Simulation summary

crystal  system  method  remark  energy with respect to the mean of the two adjacent charge states (positive means this state is never stable) [eV]
amorphous multicomponent oxide with In, Ga and Zn cations in a mole ratio of 3:2:1  O vacancy holding one H (charge 0; as H on metal; the missing O was bonded to 1 In, 1 Ga and 2 Zn; nearest metals Zn at 1.9 Å, Ga at 1.9 Å, Zn at 2.4 Å, In at 2.4 Å and Ga at 2.6 Å)  HSE  not checked against measurements; a learned potential made the glass  0.94
amorphous Ga2O3  O vacancy (charge +1; the missing O was bonded to 3 Ga; nearest metals Ga at 1.8 Å, Ga at 1.8 Å, Ga at 1.9 Å, Ga at 3.4 Å and Ga at 3.5 Å)  HSE  not checked against measurements; a learned potential made the glass  1.32
amorphous Ga-Zn oxide (Ga:Zn = 2:1)  O vacancy holding one H (charge 0; as H on metal; the missing O was bonded to 2 Ga and 2 Zn; nearest metals Ga at 1.8 Å, Ga at 2.0 Å, Zn at 2.1 Å, Zn at 2.7 Å and Zn at 2.8 Å)  HSE  not checked against measurements; a learned potential made the glass  0.71